Calculated properties

Q: What does r2SCAN with spin–orbit coupling give for p-type transport in Ca3GeN3 (space group R-3) (remark: The undoped crystal's own electrons and holes change the coefficient by 10 μV/K or more up to 10¹⁸ per cm³ at 600 K and up to 10¹⁹ at 900 K, and the second set's often at heavier doping and lower temperature too. Those values, of which some even have their sign reversed, hang on the gap, and on giving electrons and holes the same relaxation time. r2SCAN usually makes a gap too narrow. HSE06 gives these bands a gap of 1.26 eV)?
A: The maximum power factor divided by relaxation time at 300 K is 14 ×10¹⁰ W/(m K² s), the maximum power factor divided by relaxation time at 600 K is 27 ×10¹⁰ W/(m K² s) and the maximum power factor divided by relaxation time at 900 K is 32 ×10¹⁰ W/(m K² s).

Q: What does HSE06 with spin–orbit coupling give for p-type transport in AgCuHgSnS4 (space group I-4)?
A: The maximum power factor divided by relaxation time at 300 K is 16 ×10¹⁰ W/(m K² s), the maximum power factor divided by relaxation time at 600 K is 42 ×10¹⁰ W/(m K² s) and the maximum power factor divided by relaxation time at 900 K is 68 ×10¹⁰ W/(m K² s).

Q: What does r2SCAN with spin–orbit coupling give for p-type transport in Ca4Mg4Fe3H22 (space group P-43m) (remark: The holes are so heavy that they may hop rather than move in bands, which the calculation assumes)?
A: The maximum power factor divided by relaxation time at 300 K is 8.4 ×10¹⁰ W/(m K² s), the maximum power factor divided by relaxation time at 600 K is 10 ×10¹⁰ W/(m K² s) and the maximum power factor divided by relaxation time at 900 K is 12 ×10¹⁰ W/(m K² s).

Q: What does r2SCAN with spin–orbit coupling give for electrons in SrHfO3 (space group Cmcm)?
A: The maximum S²σ/τ at 300 K for abs(S) ≥ 100 μV/K is 4.5 ×10¹⁰ W/(m K² s) and the maximum S²σ/τ at 600 K for abs(S) ≥ 100 μV/K is 21 ×10¹⁰ W/(m K² s).